Calculated properties

We ran DFT (LDA) on PtCuSb (#216) and found that its lowest optical phonon frequency at Γ (imaginary shown as negative) is 140.2 cm^-1.